Compound	Space group	System	Functional	Remark	Result
MgAgCuIn	F-43m, #216	-	DFT-LDA	-	D(E) averaged from about 0.4 eV below to about 0.4 eV above EF 0.248 states/eV per atom
SrInB2O6	R-3, #148	B-site Al, 1/8 substitution	HSE06 hybrid DFT	doubtful: it includes the strain energy of another functional's geometry	energy of substitution -0.2 eV
Cs3TlCd2Ti2O8	P-4	-	HSE06 hybrid DFT	-	median photon energy hν for optical transitions 9.200 eV
In3PAs2	Pm, #6	-	DFT (PBEsol)	-	bulk modulus K 58 GPa